Pa-3 RuTe2(100) on P4mm BaTiO3(100) | r2SCAN+rVV10 | interface separation energy 0.474 J/m² | minimum distance across the interface d_min 2.91 Å | interfacial dipole energy -0.284 eV